DFT results

formula & case & functional & remark & energy of the pre-reaction complex relative to the gas-phase molecule and the bare glass [eV] \\
\hline
hydrogenated amorphous silicon carbonitride (SiCN:H) with 39% H (modelled as Si36N22C28H54) & reaction Si-H + HCl → Si-Cl + H2 of one molecule with one Si-H bond, at one 1.5 Å bond picked for a low product, with the attacked Si bonded to 1 H, 1 N and 2 C, and the leaving H to 1 Si & r2SCAN on r2SCAN+rVV10 geometries & not checked against measurements; the glass is a bond-switching model & -0.17 \\
organosilicate glass (SiCOH) with two methyl groups to three Si (modelled as Si27C18O45H54) & reaction Si-CH3 + H2 → Si-H + CH4 of one molecule with one Si-CH3 bond, at one 1.84 Å bond picked for a low product, with the attacked Si bonded to 3 O and 1 C, and the leaving C to 3 H and 1 Si at angles of 107°, 112° and 113° to the bond & rev-vdW-DF2 on r2SCAN+rVV10 geometries & not checked against measurements; the glass is a bond-switching model & 0.02 \\